Calculations on orthorhombic VCO4 (Cmm2) with r2SCAN+D4 yield a formation energy of -1.89 eV per atom.

With r2SCAN+rVV10, we obtain for monoclinic KBe2Br3Cl2 (Cm) a formation energy of -1.56 eV per atom.

Experiment gives Zn(OH)2 (beta) a formation enthalpy of -641.91 kJ/mol (298 K). Calculations on trigonal Zn(OH)2 (P-3m1) with r2SCAN+rVV10 yield a formation energy of -1.29 eV per atom.

With r2SCAN+U, we obtain for trigonal Li2NiF6 (P312) a formation energy of -2.34 eV per atom.

With r²SCAN, we obtain for tetragonal TlBiTi2O6 (I4mm) a formation energy of -2.41 eV per atom.

With r2SCAN+rVV10, we obtain for CdICl (P3m1) a formation energy of -1.03 eV per atom.

Calculations on hexagonal ZrRuSb (P-62m) (treated as non-magnetic) with r²SCAN yield a formation energy of -0.63 eV per atom.

Calculations on trigonal Rb4Br (P-3m1) with optB86b-vdW yield a formation energy of -0.68 eV per atom.

Calculations on rhombohedral Ba2PCl (R-3m) with r2SCAN+rVV10 yield a formation energy of -2.00 eV per atom.

Calculations on beta-K2Te2 with r2SCAN+rVV10 yield a formation energy of -1.00 eV per atom.

With r²SCAN, we obtain for rhombohedral Ba2Sr2Ti3GeO12 (R-3m) a formation energy of -3.15 eV per atom.

With r2SCAN+rVV10, we obtain for trigonal Ba2H3Cl (P-3m1) a formation energy of -1.29 eV per atom.

Calculations on orthorhombic LiTc2Rh3 (Amm2) (treated as non-magnetic) with r²SCAN yield a formation energy of -0.05 eV per atom.

Calculations on tetragonal Rb2OsRe2O12 (I4_1/a) with r²SCAN yield a formation energy of -1.73 eV per atom.

Experiment gives Na2Al2Si2O8 (phase not stated) a formation enthalpy of -4163.5 kJ/mol (298 K). With HSE06, we obtain for NaAlSiO4 (I-4) a formation energy of -2.85 eV per atom.

With r2SCAN+rVV10, we obtain for cubic LiPo (Fm-3m) a formation energy of -0.47 eV per atom.

Calculations on Ca3CuH8 (P4/mmm) with r²SCAN yield a formation energy of -0.48 eV per atom.

With r2SCAN+rVV10, we obtain for rhombohedral RbBS2 (R3m) a formation energy of -0.92 eV per atom.

Calculations on orthorhombic Cs2Ba2SnTe (Pmc2_1) (treated as non-magnetic) with r²SCAN yield a formation energy of -0.93 eV per atom.

Calculations on tetragonal CaZn2Ga2 (I4/mmm) with PBEsol yield a formation energy of -0.37 eV per atom.

With r²SCAN, we obtain for NaTl2Sn (I4/mmm) a formation energy of -0.09 eV per atom.

Calculations on cubic ScFeCoSn (F-43m) with r²SCAN yield a formation energy of -0.17 eV per atom.

With r²SCAN, we obtain for monoclinic Na5H(OH)4 (C2) a formation energy of -1.27 eV per atom.

When CoS2 (Pa-3) is measured, the formation enthalpy is -152.1 kJ/mol (cubic, 298 K). With r²SCAN, we obtain for CoS2 (Pa-3) a formation energy of -0.46 eV per atom.

Experimentally, Ag3Sn (ε, Pmmn) has a formation enthalpy of -16.7 kJ/mol (298 K, nominal composition Ag0.744Sn0.256, tin solution calorimetry). Calculations on Ag3Sn (I4/mmm) with r²SCAN yield a formation energy of 0.04 eV per atom.

Calculations on tetragonal MgCuGa5 (P4/mmm) with r²SCAN yield a formation energy of -0.03 eV per atom.

With r2SCAN+rVV10, we obtain for cubic CsInF3 (Fm-3m) a formation energy of -2.77 eV per atom.

Calculations on RbMnBi (P4/nmm) with r2SCAN+rVV10 yield a formation energy of -0.38 eV per atom.

With r²SCAN, we obtain for hexagonal Ti2AlB2 (P6_3/mmc) a formation energy of -0.83 eV per atom.

With r²SCAN, we obtain for orthorhombic Ra7BaPt (Immm) a formation energy of -0.24 eV per atom.

Calculations on rhombohedral CBrCl3 (R3m) with rev-vdW-DF2 yield a formation energy of -0.13 eV per atom.

With r2SCAN+rVV10, we obtain for orthorhombic Ca7Tl2N2Te (Cmmm) a formation energy of -1.01 eV per atom.